Calculated properties

formula	symmetry	method	compression modulus [GPa]
LaCoCd5	P4/mmm	DFT-PBEsol	63
CaAuCu	Imm2	PET-OMAD-S (machine-learned potential)	73
Sr2ZnCuAs2	P-6m2	DFT-HSE06	53
Ta2NbN3	Amm2	DFT-PBEsol	355